Calculated properties

Ru (P63/mmc), free-standing 1.17 nm thick (10-10) film, 10 atomic layers, both faces Ru-terminated and cut 0.78 Å above the next layer, with 8.7 F atoms/nm² adsorbed in an ordered layer on the top face by r2SCAN (remark: magnetic here, unlike the bulk, perhaps spuriously; functionals differ widely on its moments) -> largest local magnetic moment on any atom 0.48 μB, minimum local magnetic moment (negative if antiparallel to the largest) -0.43 μB, sum of local magnetic moments per 11-atom cell 0.26 μB
GaN, Be–Fe complex (Be_i–Fe_Ga), charge 0, Cs symmetry, local vibrational mode: the highest of 4 found about its light atoms by RPBE at r2SCAN's lattice -> ω_harm 979 cm^-1
Sn3/Ag(111), most stable structure located, not reacted with the substrate by RPBE (remark: the same calculation in r2SCAN+rVV10 missed its lab check) -> cluster binding energy per atom vs. separated adatoms on the surface (positive = bound) 0.53 eV, dissociation energy for loss of one atom as an isolated adatom 0.89 eV, cohesive energy per atom of the adsorbed cluster, including its bonding to the surface, vs. free atoms (positive = bound) 2.78 eV
ZrSiO4 (I41/amd), Ni on Si's site by DD-RSH-CAM (remark: the carriers may be the host's own; a charge may not be stable; this method missed its lab check) -> most positive stable charge 2 e
cubic Y2O3 (Ia-3), Si on Y's site next to interstitial H, charge +2, C1 symmetry, atom: the defect's H, with 1 O and 3 Y as neighbours by r2SCAN -> Einstein frequency along the stiffest axis (all other atoms fixed) 3203 cm^-1, middle principal Einstein frequency of the atom with the rest of the lattice held fixed 925 cm^-1, lowest principal Einstein frequency of the atom with the rest of the lattice held fixed 886 cm^-1
the reaction SiH2Cl2* → SiHCl2* + H* on Co/Si-terminated CoSi(100) precovered with 2.6 acac per nm², 1.56 nm² cell, acac: acetylacetonate by rev-vdW-DF2 -> Si-H bond length in the transition state (breaking bond) 2.02 Å, imaginary frequency of the transition state (magnitude, rigid slab) 163 cm^-1, net Bader charge on the adsorbate in the activated complex -0.26 e, zero-point energy correction to the forward activation energy -0.07 eV
an extra Mg atom in amorphous SiOₓ with x = 1.75, Fermi level at mid-gap by r2SCAN (remark: not checked against measurements; the glass is a bond-switching model; no lower charge was tried) -> ground-state charge state 0.00 e
*SiHOCH3 decomposition to *CH3O + *SiH over the Si-terminated (021) facet of ZrSi2 (lattice constants c < a < b) by harmonic transition-state theory on optB88-vdW//rev-vdW-DF2 (remark: the same calculation in rev-vdW-DF2 missed its lab check on barriers) -> log10 of the forward rate constant in s⁻¹ at 200 °C 8.2, log10 of the forward rate constant in s⁻¹ at 300 °C 9.1, log10 of the forward rate constant in s⁻¹ at 400 °C 9.8, log10 of the reverse rate constant in s⁻¹ at 300 °C, per site at unit coverages 1.3
hafnon (HfSiO4), N interstitial defect (N_i) by G0W0@r2SCAN + r2SCAN relaxation energies (remark: a lower state may be missing; a charge may not be stable; an unsure finite-size correction; the carriers may be the host's own; the host's gap may be too narrow; not converged with the cell's size; not checked against measurements) -> transition level ε(5+/4+) measured from the VBM 0.47 eV
β-phase Si3N4 (0001) surface with areal densities of 6.0 NH2/nm² and 6.0 NH/nm², band of the antisymmetric Si-N stretch of NH bonded to two Si (2 modes per cell) at the reacting site before the step N-H* + MoCl5 → N-MoCl4* + HCl, cell area 1.5 nm² by PBEsol (remark: not checked against measurements; less sure, as it couples to atoms that were held; rough, from few k-points) -> IR intensity per cell summed over both in-plane directions 940 km/mol
aminated monoclinic HfO2(001) (bridging NH2: 3.8 nm⁻², bridging OH: 3.8 nm⁻²), C atom (in C5H7O2; bonded to 3 H and C; one of 2 alike) of reacted acetylacetone (enol) (split into C5H7O2 (on Hf) and H (on N)), surface coverage 0.95 nm⁻² by r2SCAN ΔSCF on r2SCAN+rVV10 geometries (remark: not checked against measurements; the surface is metastable, as it has a lower form; other products may be lower) -> core-level C 1s binding-energy shift relative to C bonded to 3 H and C in gaseous Hacac, a mean over 2 such atoms -1.01 eV, initial-state part of the C 1s shift (relative to C bonded to 3 H and C in gaseous Hacac, a mean over 2 such atoms) 0.26 eV, final-state (screening) part of the C 1s shift (relative to C bonded to 3 H and C in gaseous Hacac, a mean over 2 such atoms) -1.27 eV
alpha-quartz GeO2 (P3121), B on Ge's site, net spin 2 μB at charge +1 and 1 μB at charge 0, in a metastable form at charge +1 by HSE06 (remark: the same atoms are lower as another defect) -> ΔQ in the one-dimensional configuration coordinate diagram (+1/0) 2.67 amu^½ Å, maximum ionic displacement between the +1 and 0 charge states 0.18 Å
(110)-oriented silicon passivated with one hydrogen atom on each topmost atom, ordered monolayer of the alkyne C14H26 (Si-H* + R-C≡CH → Si-CH=CHR*, R = dodecyl), 2-molecule cell, 3.19 molecules/nm² by rev-vdW-DF2 -> number of gauche dihedrals in the tail chains 0 per cell, mean number of adsorbate–substrate bonds 1 per molecule, average C–Si bond length (molecule–surface) 1.87 Å
ZnInGaO4 (R3m, rhombohedral), substitutional Si on the Ga site (SiGa), modeled as ordered, q = +1 defects at 1E20/cm³, no phonon scattering by electrons or holes by HSE06 (partly with r2SCAN force constants) + T-matrix and Boltzmann transport (remark: the same calculation in r2SCAN missed its lab check on dopants that give free carriers; the defect's scattering is probably a little low; the real, disordered material conducts heat much less well) -> mean defect scattering rate of 1.5 THz phonons 0.38 ns⁻¹
adsorbate-free Rh(111), C atom (in CO; bonded to O, and to 3 Rh of the surface) of reacted Cr(CO)6 (split into C4CrO4 (on Rh) and 2 × CO (on Rh)), surface coverage 1.01 nm⁻² by RPBE ΔSCF on r2SCAN+rVV10 geometries (remark: its lab check passed, but had no case like this; other products may be lower) -> binding energy of the C 1s photoemission line (zero at the Fermi level, calibrated using one measured line) 285.20 eV
zincblende Si0.5Ge0.5, H–vacancy complex (H_i–V_Si), chemically ordered alloy, total spin moment of 1 μ_B in the 0 charge state and 2 μ_B in the -1 charge state by HISS (remark: the spin is unsure) -> ΔQ in the one-dimensional configuration coordinate diagram (0/-1) 3.82 amu^½ Å, maximum ionic displacement between the 0 and -1 charge states 0.23 Å
bond scission of adsorbed CCCH2CHC(O)O that gives CCCH2CC(O)O* and H* on iridium (100) by harmonic transition-state theory on optB88-vdW//rev-vdW-DF2 (remark: the same calculation in rev-vdW-DF2 missed its lab check on barriers) -> log10 of the forward rate constant in s⁻¹ at 200 °C 9.0, log10 of the forward rate constant in s⁻¹ at 300 °C 9.9, log10 of the forward rate constant in s⁻¹ at 400 °C 10.5, log10 of the reverse rate constant in s⁻¹ at 300 °C, per site at unit coverages 6.5
SiC (F-43m, cubic), substitutional B on the Si site at the C core of the Lomer edge dislocation, Burgers vector 1/2⟨110⟩, line along ⟨110⟩, glide plane (001), core structure: 5/7 ring, one defect per 12.3 Å of line by r2SCAN (remark: not checked against measurements; the crystal between the cell's cores is strongly sheared) -> (+1/0) transition level above the bulk valence band maximum for the defect at the dislocation core 0.56 eV, (0/-1) transition level above the bulk valence band maximum for the defect at the dislocation core 0.88 eV, Fermi level above the bulk VBM at which the defect in the bulk changes between charge states +1 and 0 0.01 eV, Fermi level above the bulk VBM at which the defect in the bulk changes between charge states 0 and -1 0.13 eV
step SiH3N(CH3)2* → SiH2N(CH3)2* + H* on Cl-precovered CsCl-type RuSi(110) (Ru/Si termination, 7.2 Cl nm⁻²), surface cell area 0.97 nm² by optB88-vdW//rev-vdW-DF2 (remark: the same calculation in rev-vdW-DF2 missed its lab check on clean surfaces' barriers; the barrier may be too high, as the path starts above the reactants' lowest state; the surface itself rearranges; the layer rearranges into a higher form than its reference, and a lower one may exist) -> transition-state energy referenced to the vapor-phase reactant -0.58 eV, change in apparent activation energy relative to the clean surface, both measured from the gas phase 1.26 eV
hydroxylated α-cristobalite SiO2(101) (single silanols, 4.9 OH/nm²), band of the O-H stretch of OH bonded to Si (one mode per cell) at the reacting site before the step O-SiMe3* + Si2Cl6 → O-Si(SiCl3)Cl2* + SiMe3Cl (earlier: SiMe3(NMe2) binds at O-H and loses NMe2 as HNMe2; SiCl3 = trichlorosilyl), cell area 1.6 nm² by PBEsol (remark: not checked against measurements; rough, from few k-points) -> IR intensity per cell summed over both in-plane directions 250 km/mol
unpassivated (0001) face of hexagonal La2O3, ordered monolayer of the phosphonic acid C8H19O3P (R-PO(OH)2 → RPO3H* + H*, R = octyl, H* on a surface anion) by rev-vdW-DF2 (remark: this kind of calculation missed its lab check; at one density or more, protons moved, so the layer isn't quite the equation's product; at one density or more, includes a rearrangement of the surface) -> packing density with the lowest energy per molecule among 2.99, 3.74 and 4.99 2.99 molecules/nm²
splitting of the Si-H bond of the SiGe model compound SiH(GeH3)(OH)-H by the F⁻ anion in water, plus 3 explicit H2O, etchant conc. 1 M, proceeding associatively by LC-ωPBE-D3(BJ)/SMD//B3LYP-D4 (remark: this method missed its lab check; the change with temperature is unreliable; rough, as its top isn't a saddle) -> log10(k_Eyring/s⁻¹) per bond at 80 °C with 1 mol/L etchant -2.6
CuInP2S6-type monolayer of CuBiP2S6 in its polar form, taken dipole up, perpendicular applied field D/ε0, positive when pointing up, clamped-ion by r2SCAN+rVV10 (remark: not checked against measurements) -> αzz/ε_0 (out-of-plane electronic polarizability per area, from the slope of potential step vs. field) 5.21 Å
amorphous In-Ga-Zn oxide (In:Ga:Zn = 2:1:3), 24 In atoms, defect-free, quenched sample 3 by r2SCAN (remark: such values missed their lab check, which had only other elements; a learned potential made the glass) -> overall mean magnitude of the ¹¹⁵In NMR quadrupolar coupling C_Q 181 MHz, average absolute nuclear quadrupole coupling constant (C_Q) of ¹¹⁵In for the 8 sites with 5-fold oxygen coordination 159 MHz, average absolute nuclear quadrupole coupling constant (C_Q) of ¹¹⁵In for the 14 sites with 6-fold oxygen coordination 195 MHz
SiClF3* → SiClF2* + F* on the Si-terminated Mo5Si3(110) surface by optB88-vdW//rev-vdW-DF2 (remark: the same calculation in rev-vdW-DF2 missed its lab check; DFT didn't follow the whole path) -> transition-state energy relative to the adsorbed reactant 0.81 eV, transition-state energy referenced to the vapor-phase reactant 0.45 eV
amorphous In-Ga-Zn oxide (In:Ga:Zn = 3:1:2), In atom (bonded to 5 O and 1 H; to 6 O without the defect; 2.16 Å from the defect) at an O vacancy with one H 2.0 Å away (charge -1; as H on metal; the missing O was bonded to 3 In; the metals nearest to the vacant site are In at 1.7 Å, In at 1.7 Å, In at 2.2 Å, Ga at 3.6 Å and Ga at 3.6 Å) by HSE06 on r2SCAN geometries (remark: such values missed their lab check, which had only other elements; a learned potential made the glass; metals trap two of the electrons, and in HSE06 such forms are almost never as stable as charge +1) -> QCC C_Q for In-115 -131 MHz
NiSi (Pnma, orthorhombic), Br_i migration, at the rate-limiting saddle point for three-dimensional migration, Br adjacent to 3 Ni and 3 Si, host Si shifted off the lattice sites, while at equilibrium Br replaces one Si and pushes it out by r2SCAN -> Br vibrational energy ħω (lowest of three modes, frozen host lattice) 22 meV, intermediate ħω of the three localized Br modes in a rigid host lattice 26 meV, ħω_max of the three Br modes (fixed host) 29 meV
AlN, substitutional Cd on the Al site (CdAl), charge 0, spin 1/2, about C3v symmetry, nucleus: Al with 4 N at 1.87 to 1.90 Å, 1.9 Å from the atom with the most spin, mean of 3 alike by HSE06 -> ²⁷Al quadrupolar coupling constant 5.05 MHz, η 0.19, spin-up minus spin-down electron count in the atom's Voronoi cell -0.003 electrons, s-orbital spin population in the atom's PAW sphere -0.002 electrons, p-projected spin magnetization within the atom's PAW sphere -0.004 electrons, atomic d spin population ρd (PAW sphere) 0.003 electrons
ordered Mg0.5Zn0.5Se (P-4m2, tetragonal), substitutional Co on the Mg site (CoMg), ordered alloy by HSE06 (remark: a charge may not be stable; this method missed its lab check) -> most positive stable charge 0.00 e, lower end of the stable charge-state range -1 e
WO3 (P2_1/c, monoclinic), Mn interstitial defect (Mn_i), atoms exchanged with reservoirs of the pure elements by r2SCAN with HSE06 band edges (remark: a lower state may be missing; not checked against measurements) -> formation energy ΔEf with the Fermi level at the center of the bandgap -4.95 eV, ground-state defect charge for EF − EV = Eg/2 4 e
gaseous RhCp(CNMe), name: (cyclopentadienyl)(methyl isocyanide)rhodium by binary-encounter-Bethe (BEB) theory on G0W0 levels//ωB97X-D3(BJ) (remark: not checked against measurements; a ground state's spin is unsure) -> peak value of the total electron ionisation cross-section Q_ion 28.1 Å², peak position of the electron-impact ionization cross section 71 eV
shorted ferroelectric capacitor with P4mm PbZr0.5Ti0.5O3(001) meeting the terminal Ni plane of NiAl(001) at both interfaces, 16 cation planes thick, ending in (Zr,Ti)O2 below and PbO above, ordered alloy, CsCl-type NiAl strained to fit the film, abrupt single-domain model, polarized away from the top interface by PBEsol on r2SCAN+rVV10 geometries (remark: the same calculation in HSE06 missed its lab check; carriers spilled into the film in r2SCAN+rVV10, so barriers and fields reflect a pinned band edge, not the interface) -> EC − EF at the interface that the polarisation points away from 1.41 eV, EC − EF at the interface that the polarisation points towards -0.20 eV, EF − EV at the interface that the polarisation points away from 1.01 eV, φBp at the interface where P points from the film into the electrode 2.62 eV